DFT results

| crystal | symmetry | theory | result | experiment |
|---|---|---|---|---|
| orthorhombic Rb₂CdZnP₂ | Pmm2, orthorhombic | r²SCAN | density 4.03 g/cm3; energy relative to competing phases 15 meV atom⁻¹; cohesive energy 2.29 eV atom⁻¹ | - |
| hexagonal CaAgAs | P6̄2m, hexagonal | HSE06 | density 5.71 g/cm3; energy relative to competing phases -74 meV atom⁻¹ | - |
| orthorhombic CsOH | Cmc2₁, orthorhombic | r2SCAN+rVV10 | density 4.66 g/cm3; energy relative to competing phases -172 meV atom⁻¹; cohesive energy 3.45 eV atom⁻¹ | - |
| tetragonal TiFeAl₂ | P4/mmm, tetragonal | r²SCAN | density 4.63 g/cm3; cohesive energy 4.43 eV atom⁻¹; Fermi-level density of states 1.051 per eV per atom | - |
| orthorhombic InSnSBr | Pmn2₁, orthorhombic | r2SCAN+rVV10 | density 5.17 g/cm3; cohesive energy 3.28 eV atom⁻¹ | - |
| trigonal Ag₂SeO₃ | P3, trigonal | rev-vdW-DF2 | density 6.13 g/cm3 | Ag2SeO3 (P21/c): density 5.93 g/cm³ (298 K) |
| CaMgPt2 | P4/mmm | r²SCAN | density 10.55 g/cm3; cohesive energy 4.64 eV atom⁻¹; Fermi-level density of states 0.32 per eV per atom | - |
| trigonal MgBe₂N₂ | P3̄m1, trigonal | r²SCAN | density 3.09 g/cm3; energy relative to competing phases -93 meV atom⁻¹; cohesive energy 4.99 eV atom⁻¹ | - |
| BeHI | P21/c | r2SCAN+rVV10 | density 3.65 g/cm3; energy relative to competing phases 12 meV atom⁻¹; cohesive energy 2.93 eV atom⁻¹ | - |
| monoclinic Cs₂SnP₂ | C2/c, monoclinic | r2SCAN+rVV10 | density 4.09 g/cm3; energy relative to competing phases 9 meV atom⁻¹; cohesive energy 2.95 eV atom⁻¹ | - |
| hexagonal ThAuSi | P6̄m2, hexagonal | r²SCAN | density 11.36 g/cm3; energy relative to competing phases -27 meV atom⁻¹; cohesive energy 5.53 eV atom⁻¹; Fermi-level density of states 0.76 per eV per atom | - |
| monoclinic InSe | C2/m, monoclinic | rev-vdW-DF2 | density 6.02 g/cm3; energy relative to competing phases 5 meV atom⁻¹ | InSe (phase not stated): density 5.55 g/cm³ |
| orthorhombic KThSe₄ | Pmmm, orthorhombic | r2SCAN+rVV10 | density 5.43 g/cm3; energy relative to competing phases 140 meV atom⁻¹; cohesive energy 4.34 eV atom⁻¹; Fermi-level density of states 0.11 per eV per atom | - |
| tetragonal BiSe | I4/mmm, tetragonal | r2SCAN+rVV10 | density 7.96 g/cm3; energy relative to competing phases 111 meV atom⁻¹; cohesive energy 2.88 eV atom⁻¹; Fermi-level density of states 0.13 per eV per atom | BiSe (hexagonal, P-3m1): density 8.4 g/cm³ |
| monoclinic LiTaS₃ | C2/m, monoclinic | r²SCAN | density 4.60 g/cm3; energy relative to competing phases -1 meV atom⁻¹; cohesive energy 4.92 eV atom⁻¹ | - |
| tetragonal RbPt₄Si₄ | I4/m, tetragonal | r²SCAN | density 9.82 g/cm3; energy relative to competing phases -70 meV atom⁻¹; cohesive energy 5.40 eV atom⁻¹; Fermi-level density of states 0.12 per eV per atom | - |
| tetragonal LiMgPdAl | P4/nmm, tetragonal | r²SCAN | density 4.46 g/cm3; energy relative to competing phases -5 meV atom⁻¹; cohesive energy 3.31 eV atom⁻¹; Fermi-level density of states 0.28 per eV per atom | - |
| LaBe2Ga2 | I4/mmm | PBEsol | density 5.95 g/cm3; Fermi-level density of states 0.27 per eV per atom | - |
| hexagonal PrBr | P6₃/mmc, hexagonal | r2SCAN+rVV10 | density 6.47 g/cm3; energy relative to competing phases 98 meV atom⁻¹; Fermi-level density of states 0.39 per eV per atom | - |
| rhombohedral Li₅NCl₂ | R3̄m, rhombohedral | r²SCAN | density 1.84 g/cm3; energy relative to competing phases 0 meV atom⁻¹; cohesive energy 3.18 eV atom⁻¹ | - |
| rhombohedral Nb₂OsIrSn₂ | R3m, rhombohedral | LDA | density 11.56 g/cm3; Fermi-level density of states 0.84 per eV per atom | - |
| triclinic BaCaAs₂O₇ | P1̄, triclinic | r2SCAN+rVV10 | density 4.50 g/cm3; cohesive energy 5.11 eV atom⁻¹ | - |
| Na2InNbS4 | I-42m | r2SCAN+rVV10 | density 3.34 g/cm3; energy relative to competing phases 223 meV atom⁻¹; cohesive energy 4.06 eV atom⁻¹ | - |
| orthorhombic NaLiCdO₂ | I2₁2₁2₁, orthorhombic | r²SCAN | density 4.44 g/cm3; energy relative to competing phases 35 meV atom⁻¹; cohesive energy 3.37 eV atom⁻¹ | - |
| tetragonal PdGa₂Al₃ | I4cm, tetragonal | r²SCAN | density 5.40 g/cm3; energy relative to competing phases 62 meV atom⁻¹; cohesive energy 3.72 eV atom⁻¹; Fermi-level density of states 0.17 per eV per atom | - |
| orthorhombic Cu₃VSe₄ | Pmn2₁, orthorhombic | r²SCAN | density 5.43 g/cm3; energy relative to competing phases 85 meV atom⁻¹; cohesive energy 3.80 eV atom⁻¹ | - |
| CsKNa | P4/nmm | r2SCAN+rVV10 | density 1.44 g/cm3; energy relative to competing phases 41 meV atom⁻¹; cohesive energy 0.90 eV atom⁻¹; Fermi-level density of states 0.82 per eV per atom | - |
| LaBO3 | R3m | r²SCAN | density 5.37 g/cm3; energy relative to competing phases 81 meV atom⁻¹; cohesive energy 6.99 eV atom⁻¹ | LaBO3 (high-temperature monoclinic, P21/m): density 5.12 g/cm³ (X-ray density) |
| hexagonal La₇Al | P6̄m2, hexagonal | r²SCAN | density 6.19 g/cm3; cohesive energy 3.95 eV atom⁻¹; Fermi-level density of states 1.529 per eV per atom | - |
| half-Heusler TiIrSb | - | r²SCAN | density 10.40 g/cm3; energy relative to competing phases -234 meV atom⁻¹; cohesive energy 5.72 eV atom⁻¹ | - |
| trigonal YInTeO₆ | P321, trigonal | r²SCAN | density 6.04 g/cm3; energy relative to competing phases -14 meV atom⁻¹; cohesive energy 5.07 eV atom⁻¹ | - |
| orthorhombic Hg₄As₂IBr | Pmma, orthorhombic | r2SCAN+rVV10 | density 7.54 g/cm3; cohesive energy 1.69 eV atom⁻¹ | - |